According to r2SCAN+rVV10, a 2-atom Sb cluster on Ir(111) (lowest flat-lying form) has a minimum Sb-Sb interatomic distance in the cluster of 3.53 Å, a minimum distance to surface Ir atoms of 2.59 Å, a cluster charge by Bader (QTAIM) partitioning of 1.13 e, a net spin magnetization of the cluster by Hirshfeld partitioning of 0.0 μB and an E_adh, frozen free-cluster reference (positive = bound) of 8.66 eV. At the r2SCAN on HSE06 geometries level, F on O's site next to F on O's site in HfO2 [Pca21] (charge -1, spin 1/2, on the O site with 3 Hf at a mean 2.10 Å and the O site with 4 Hf at a mean 2.18 Å, about C1 symmetry, nucleus: F with 3 Hf at 2.12 to 2.30 Å, 1 F at 2.24 Å and 2 O at 2.32 to 2.43 Å, part of the defect, 3.28 Å from the atom with the most spin) (remark: this charge is never the stable one; the electron may be partly the host's own) shows a spin density integrated over the atom's Voronoi cell of 0.018 electrons. At the HSE06+D3(BJ)//r2SCAN+rVV10 level, Ru_6/ML-MoTe2 (ML = monolayer) (no chemical reaction with the support) (remark: the same calculation in r2SCAN+rVV10 missed its lab check; rests on an intact structure that is metastable against reacting with the surface; the program warned about an electronic state; its magnetic state differs between methods; the flat form isn't level) shows an energy of the heaped or upright form relative to the flat-lying form of -0.81 eV. According to CCSD(T)//ωB97X-D3(BJ), the gas-phase ion-pair formation e⁻ + SnMe3(OMe) → SnMe2(OMe)⁺ + CH3⁻ + e⁻ (remark: not checked against measurements) has a thermodynamic energy threshold E_thr at 0 K of 9.43 eV. At the rev-vdW-DF2 level, the splitting of COOH* into CO* and OH* on the NiAl(100) surface with aluminum as the outermost layer shows a r(C···O) of the scissile bond in the transition structure of 1.81 Å, a ν_imag of the transition state (magnitude, slab frozen) of 161 1/cm, a net QTAIM charge on the adsorbate in the transition state of -1.64 e and a zero-point vibrational energy correction to the forward reaction barrier of -0.10 eV. At the DFT-r2SCAN level, Ta_Sc at the Σ3 (112)[1-10] STGB in L1₂ Al3Sc (boundary loaded with 0.61 solute atoms per nm²) shows a minimum Ta-Al internuclear distance of 2.72 Å, a tantalum solute charge by Bader partitioning of -1.12 e and an expansion normal to the boundary relative to the clean boundary of -0.03 Å. According to DD-RSH-CAM, an iodine atom occupying an antimony lattice site in B3 AlSb (remark: spin-orbit coupling matters here, and is left out) has a (0/2+) transition level above the valence band of 1.19 eV and a (0/2+) transition level below the conduction band of 0.61 eV. At the LAK on r2SCAN geometries level, a Zn atom (bonded to 3 O; to 4 O without the defect; 1.73 Å from the defect) at an O vacancy with one H 3.5 Å away (charge -1; as H on metal; the missing O was bonded to 2 In and 1 Zn; the metals nearest to the vacant site are In at 1.6 Å, Zn at 1.7 Å, Zn at 1.8 Å, In at 3.6 Å and Zn at 4.0 Å) in a-InGaZnO (In:Ga:Zn = 2:1:2) (remark: such values missed their lab check; a learned potential made the glass; metals trap two of the electrons, and in HSE06 such forms are almost never as stable as charge +1) shows a ⁶⁷Zn NMR quadrupolar coupling parameter C_Q of -19.7 MHz. According to DFT-r2SCAN, α-Ga2O3 (R-3c) with Ti on 3.12% of the Ga sites (1.3×10²¹ cm⁻³) (periodic array of neutral dopants, at the undoped r2SCAN lattice, site symmetry 1, no spin-orbit coupling) (remark: not checked against measurements; another form is close in energy, and other methods may prefer it; dopant states pin the Fermi level, so the carrier count is an estimate) has a centre energy of the second-lowest minority-spin Ti d band in the conduction band relative to Ev of 6.20 eV, a lowest energy of the second-lowest minority-spin Ti-d-like band in the conduction band above the valence band maximum of 6.12 eV, a top of the second-lowest minority-spin Ti d level in the conduction band above the valence band edge of 6.24 eV, a filling fraction of the second-lowest Ti d level in the conduction band for the minority spin of 0.0 % and a Ti weight of the second-lowest minority-spin Ti d state in the conduction band of 74 %. According to DFT-r2SCAN, an In atom (with a share of the trapped electrons; neighbours O at 2.16, 2.28 and 2.52 Å; nearest metal Ga at 3.02 Å; 2.48 Å from the defect) at interstitial H (charge -1; as a hydroxyl; nearest metals In at 2.5 Å, Zn at 2.6 Å, In at 2.7 Å, In at 2.7 Å and Zn at 2.8 Å) in a-InGaZnO (In:Ga:Zn = 1:2:1) (remark: such values missed their lab check, which had only other elements; a learned potential made the glass; it may ionize in a larger cell; metals trap two of the electrons, and in HSE06 such forms are almost never as stable as charge +1; includes a lasting rearrangement of the glass; the sign means little, as η is near 1) has a ¹¹⁵In NMR quadrupolar coupling parameter C_Q of -271 MHz and a ηQ of 0.96. At the optB88-vdW on rev-vdW-DF2 geometries level, an ordered monolayer of the thiol C4H10S (R-SH → RS* + H*, R = butyl, H* on a surface anion) on bare (10-10)-oriented AlN surface (remark: this kind of calculation missed its lab check) shows a grafting density giving the lowest per-molecule energy (of 2.59, 3.24 and 4.32) of 3.24 molecules/nm². According to transition-state theory with Eckart tunneling on PW6B95-D3(BJ)//ωB97X-D3(BJ), the gas-phase protolysis Hf(N(CH3)2)4 + (CH3)2NNH2 → Hf(CH3N(CH3)NH)(N(CH3)2)3 + HN(CH3)2 (remark: the same calculation in ωB97M-V missed its lab check on rates; overstated, as the saddle lies below the reactants) has a log10 rate constant (cm3 molecule-1 s-1, 100 °C, high-P limit) of -14.9, a log10 rate constant (cm3 molecule-1 s-1, 200 °C, high-P limit) of -15.2, a log10 rate constant (cm3 molecule-1 s-1, 300 °C, high-P limit) of -15.4 and a log10 rate constant (cm3 molecule-1 s-1, 400 °C, high-P limit) of -15.4. According to DFT-HSE06, a gallium–sulfur defect pair (Ga_Si–S_O) in alpha-quartz SiO2 [#154] (charge +2, spin 1/2, about C1 symmetry, nucleus: O with 2 Si at 1.62 Å, 2.86 Å from the atom with the most spin) has a ¹⁷O isotropic hyperfine coupling constant of -13.9 MHz, a uniaxial hyperfine constant b of the oxygen-17 nucleus (A∥ = a + 2b) of -4.30 MHz, a ¹⁷O quadrupolar coupling constant CQ of -5.38 MHz, a quadrupolar asymmetry parameter ηQ of 0.24, a spin density integrated over the atom's Voronoi cell of 0.029 electrons and an atomic s spin population ρs (PAW sphere) of 0.002 electrons. At the rev-vdW-DF2 on r2SCAN+rVV10 geometries level, the reaction Si-H + HCl → Si-Cl + H2 of one molecule with one Si-H bond in SiN:H (Si-rich, amorphous, H content 13 at.%, model Si52N56H16) (typical Si–H bond (1.49 Å), Si coordinated by 1 H + 1 N + 2 Si, leaving H bonded to 1 Si) (remark: not checked against measurements; the glass is a bond-switching model) shows a pre-reaction complex (PRC) formation energy from the free gas molecule and the empty glass host of -0.07 eV. According to G0W0@ωB97X-D3(BJ)//ωB97X-D3(BJ), gaseous Cr(CO)4(SMe2) (name: tetracarbonyl(dimethyl sulfide)chromium) (remark: not checked against measurements) has an EB of occupied level 19 (numbered from the HOMO, degenerate levels grouped) of 18.4 eV, an EB of occupied level 20 (numbered from the HOMO, degenerate levels grouped) of 18.7 eV, an EB of occupied level 21 (numbered from the HOMO, degenerate levels grouped) of 20.6 eV, an EB of occupied level 22 (numbered from the HOMO, degenerate levels grouped) of 23.7 eV, an EB of occupied level 23 (numbered from the HOMO, degenerate levels grouped) of 26.1 eV and an EB of occupied level 24 (numbered from the HOMO, degenerate levels grouped) of 33.5 eV. At the optB88-vdW on rev-vdW-DF2 geometries level, an ordered monolayer of the phosphonic acid C12H27O3P (R-PO(OH)2 → RPO3H* + ½ H2, R = dodecyl) on bare (100)-oriented TiC surface (grafting density 3.57 molecules/nm², 1 per simulation cell) (remark: this kind of calculation missed its lab check; such changes were mostly too negative; noisy by about 0.05 eV) shows a work function change upon coating of -0.15 eV. According to LAK on r2SCAN geometries, an O atom (bonded to 1 In, 1 Ga and 1 Zn; 3.17 Å from the defect) at an O vacancy (charge 0; the missing O was bonded to 2 In and 2 Ga; nearest metals Ga at 1.7 Å, In at 1.9 Å, Ga at 2.6 Å, In at 2.7 Å and Ga at 3.6 Å) in a-InGaZnO (In:Ga:Zn = 2:3:1) (remark: such values missed their lab check; a learned potential made the glass) has a ¹⁷O C_Q of 5.28 MHz. According to DD-PBE0 on HSE06 geometries, selenium at a substitutional site in diamond (C) (charge -1, spin 1/2, about Cs symmetry, nucleus: C with 3 C at 1.51 to 1.52 Å and 1 Se at 1.87 Å, 1.87 Å from the atom with the most spin, the higher in isotropic coupling's size of 2 such) (remark: this charge is never the stable one; probably depends on the cell's size) has a carbon-13 contact hyperfine coupling of 140 MHz, an axial component b of the carbon-13 hyperfine tensor (A∥ = a + 2b) of 8.54 MHz and a spin density integrated over the atom's Voronoi cell of 0.089 electrons. At the DFT-r2SCAN level, substitutional lanthanum (La_Al) with additional hydrogen near the a-Al2O3/a-InGaZnO4 heterointerface (at a depth of 1.1 Å in amorphous Al2O3 from interface 1) (remark: one site in one model; this method missed its lab check) shows a bond length O-H (q = +1) of 0.977 Å, a harmonic O-H bond-stretching frequency, q = +1 of 3503 1/cm, an anharmonic O–H stretching frequency, charge state +1 of 3284 1/cm, a harmonic O-D stretch wavenumber at charge state +1 of 2550 1/cm and an anharmonically corrected O-D stretch wavenumber for charge state +1 of 2434 1/cm. According to transition-state theory on r2SCAN+rVV10, the etch step (*Ge)2GeF2 + HF(g) + HF(g) → (*Ge)GeF3 + *GeH + HF(g) (HF breaking the Ge-Ge back bond, with a second HF as the proton's relay; once the site has reacted with 1 HF) on H-terminated Ge(111) (one H per surface Ge atom) (1.25 nm² surface cell) (remark: this method missed its lab check on barriers; a lower path may exist) has a log₁₀ of the surface reaction rate constant k (s⁻¹) from the adsorbed state at 25 °C of -25.0, a log₁₀ of the surface reaction rate constant k (s⁻¹) from the adsorbed state at 250 °C of -9.4 and a log₁₀ of the surface reaction rate constant k (s⁻¹) from the adsorbed state at 600 °C of -1.1. At the DFT-r2SCAN level, a calcium atom occupying a silicon lattice site in 4H-SiC (4H polytype, -2 charge state, Si site with 4 C neighbors at 1.88–1.89 Å) shows an average net Bader charge of 3 carbon atoms at a distance of 2.2 Å from the defect centre of -2.70 e, a net Bader charge of one carbon atom located 2.3 Å from the centre of the defect of -2.70 e, a net Bader charge of one carbon atom located 3.0 Å from the centre of the defect of -2.72 e, an average net Bader charge of 9 silicon atoms at a distance of 3.1 Å from the defect centre of 2.75 e and a net Bader charge of one silicon atom located 3.2 Å from the centre of the defect of 2.73 e. At the DFT-r2SCAN level, S at the coincidence interface of Ru(0001) with N-terminated WC-type TaN(0001) (most stable site, one solute atom per 1.01 nm², matched at 16:13 surface cells, rotated by 13.9°, TaN strained by 2.2% and 2.2%) (remark: an idealized interface, with no sites tried inside the TaN) shows a closest S-Ru separation at the solute atom of 2.25 Å, a closest S-N separation at the solute atom of 2.79 Å, an atoms-in-molecules (AIM) charge of the S solute atom of -0.44 e and a Voronoi cell volume of the S solute of 13.4 Å3. According to PBE0-D3(BJ)//ωB97X-D3(BJ), the protonolysis reaction HfCl3I(g) + HI(g) → HfCl2I2(g) + HCl(g) (remark: the same calculation in ωB97M-V missed its lab check on activation energies) has a ΔH‡(298 K) relative to separated reactants on the singlet surface of 22.6 kJ/mol. At the r2SCAN+rVV10//rev-vdW-DF2 level, the reaction Ni(CH2CHCH2)2* → Ni(CH2CHCH2)* + CH2CHCH2* on Ni/Si-terminated NiSi(010) (axes b < a < c) (remark: the same calculation in rev-vdW-DF2 missed its lab check) shows an energy barrier for the surface reaction from the adsorbed initial state of 0.55 eV and an ETS relative to the gas-phase reactant of -3.45 eV.